EAM (force field) run on hcp Pd, (10-10) in-plane biaxial strain of -2% (remark: without LO-TO splitting) finished: ω_max(Γ) = 220 1/cm
PET-OMat-S (machine-learned potential) run on Mn3Fe3Ni4 (No. 123) (remark: without LO-TO splitting) finished: ω_max(Γ) = 274 1/cm
PET-MAD-S 1.6 (machine-learned potential) run on ordered In0.5Ga0.5N (No. 156), (10-10) in-plane biaxial strain of +1.5%, no out-of-plane cell relaxation (remark: without LO-TO splitting) finished: ω_max(Γ) = 631 1/cm
Stillinger-Weber (force field) run on ordered ZnS0.5Se0.5 (No. 115), (001) in-plane biaxial strain of +1% (remark: without LO-TO splitting) finished: ω_max(Γ) = 436 1/cm